DFT results

compound, space group, functional, result
thortveitite-type scandium pyrogermanate, "C2/m, #12", r²SCAN+rVV10, theoretical largest spacing between adjacent energy levels near the Fermi level 5.106 eV; theoretical gap between the highest occupied and lowest unoccupied levels 5.106 eV
CaPb₂Br₆, "C2/m, #12", rVV10, lowest zone-center optical phonon frequency (negative if imaginary) 29.65 cm⁻¹